How well do first-principles methods describe filled skutterudite CeOs4As12?

Band gap: expt.: 0.01 eV (filled skutterudite, single crystal, resistivity) | calculated: DFT (r2SCAN) 0.00 eV